DFT results

compound, space group, functional, magnetic moment [μB per atom]
strontium hafnate (SrHfO3), #62, DFT (r2SCAN), 0.00
anhydrite (calcium sulfate), #63, r²SCAN+rVV10, 0.00